DFT results

crystal, case, theory, remark, quadrupole coupling eQVzz/h of ⁹¹Zr [MHz], net spin on the atom (in its Voronoi cell) [electrons]
monoclinic zirconia, "(Cl(O)–Mg(Zr)) defect complex, charge 0, spin 1/2, on the O site with 3 Zr at a mean 2.09 Å, about C1 symmetry, nucleus: Zr with 7 O at 2.09 to 2.21 Å and 1 Cl at 3.26 Å, 2.14 Å from the atom with the most spin", r²SCAN on HSE06 geometries, this charge is never the stable one, -34.8, -0.013